First-principles data

Sn2TeSe6 (C2/m), 2D slab, 2 layers
functional: HSE06+D3
cleaving energy: 0.22 J m-2

MnFe8Pt3 (P2/m), Ag substituting for Pt (next to 11 Fe and 1 Mn), 1 in 6
functional: DFT-PBEsol
remark: not the ground state
density of states within about 0.4 eV of the Fermi energy: 1.237 states/eV per atom
spin polarisation in the vicinity of the Fermi level: -23.59 %
total spin moment per cell: 49.21 μ_B
maximum local spin moment: 3.105 μ_B

PbSn2HgTe4 (P2/m)
functional: rev-vdW-DF2
density of states within about 0.4 eV of the Fermi energy: 0.371 states/eV per atom

Cs3GeF7 (P4/mbm), neutral Cs-site vacancy (6-fold site), 44-atom cell
functional: DD-RSH-CAM
computed largest spacing between adjacent energy levels near the Fermi level: 6.878 eV
computed E_gap (HOMO-LUMO): 2.586 eV
total spin moment per cell: 1 μ_B
maximum local spin moment: 0.472 μ_B

VWTaC3 (P3m1)
functional: r2SCAN-L
density of states within about 0.4 eV of the Fermi energy: 0.506 states/eV per atom

potassium sodium lanthanum iodide (KNa2LaI6) (R3)
functional: MACE-MPA-0 (machine-learned potential)
ΔEf: -1.57 eV atom⁻¹

ordered Mg0.2Zn0.8O (Immm), Zn-site Cd (site 1 of 2), 1 in 20
functional: DFT-HSE06
remark: doubtful: it includes the strain energy of another functional's geometry
ΔE_sub: 1.38 eV

Sc3SiC (Pm-3m), Ge substituting for Si, 1 in 8
functional: r2SCAN+rVV10
ΔE_sub: -0.37 eV

BSi2As (I-42d), (110) surface plane, 3.6 Å film
functional: DFT-HSE06
remark: doubtful: it includes the strain energy of another functional's geometry
surface energy γ: 1.27 J m-2

titanium platinum nickel silicide (Ti3Pt2NiSi3) (P3m1), neutral Pt-site vacancy (site 2 of 2), 36-atom cell
functional: optB88-vdW
computed largest spacing between adjacent energy levels near the Fermi level: 0.583 eV
computed E_gap (HOMO-LUMO): 0.583 eV

BaMgAl3 intermetallic (I-4m2), Mg-site In, 1 in 9
functional: PET-OMat-S (machine-learned potential)
ΔE_sub: -0.40 eV

SrPt2CuGa intermetallic (I-4m2), (100) surface plane, 4.2 Å film
functional: r2SCAN+SOC
remark: doubtful: it includes the strain energy of another functional's geometry
surface energy γ: 1.11 J m-2

AsP (P2_1/m), 2D slab, 4 layers
functional: vdW-DF2
E_vac − E_VBM: 4.98 eV

lead tin selenide (Pb3Sn2Se5) (Immm), (001) surface plane, 10.7 Å film
functional: r2SCAN+rVV10
E_vac − E_VBM: 4.88 eV

Bi2SSeI2, I-site Br (site 2 of 2) in a sheet, 1 in 12
functional: DFT-r2SCAN
ΔE_sub: -0.35 eV

manganese iron silicide (MnFeSi) (P3m1), neutral Mn-site vacancy (8-fold site), 36-atom cell
functional: PBEsol+DMFT
remark: not the ground state
largest long-lived d-shell local moment in the paramagnetic state: 2.549 μ_B
largest instantaneous d-electron local moment: 2.943 μ_B

Nb6AsPS12 (Pm)
functional: DFT-r2SCAN
computed energy gap: 0.00 eV

cesium magnesium iodide (Cs2MgI4) (I4/mmm), (100) surface plane, 8.7 Å film
functional: DFT-r2SCAN
electron affinity χ: 2.19 eV

ScHfAu4, (010) film, about 9 Å thick ({100} on the underlying tetragonal axes), with Ag for the outermost Au
functional: DFT-r2SCAN
density of states within about 0.2 eV of the Fermi energy: 0.463 states/eV per atom

MnGa2O4 (Fd-3m)
functional: DFT-r2SCAN
remark: not the ground state
maximum local spin moment: 4.471 μ_B
observed: ordered moment 3.6 μB (cubic, for Mn, 4.2 K)

ScHfSn intermetallic (P4/nmm)
functional: PET-OMat-S (machine-learned potential)
bulk modulus: 77 GPa

Pt3NiO8 (R-3m), sheet, 2 layers
functional: rVV10
me*: 2.71 m₀

zirconium tungsten vanadium carbide (Zr2WVC4) (R3m), (11-20) surface plane, 6.3 Å film
functional: N12
work function φ: 3.30 eV

Ag2ZnIn2S5 (Cm)
functional: PBEsol+D3
remark: doubtful: the gap is so narrow that the bands may be inverted
harmonic average of the effective mass of holes over crystal directions: 0.714 m₀